Calculated properties

| Crystal | Space group | System | Method | Remark | Result |
|---|---|---|---|---|---|
| MgRbSb | P4/nmm, tetragonal | at 1.5 GPa | GGA-PBEsol | - | wavenumber of the lowest-lying optical phonon at the Brillouin zone centre (negative if imaginary) 65.24 cm-1 |
| GaTi3N2 | P6_3/mmc, hexagonal | - | DFT-LDA | doubtful: it includes the strain energy of another functional's geometry | E_form -1.75 eV per atom |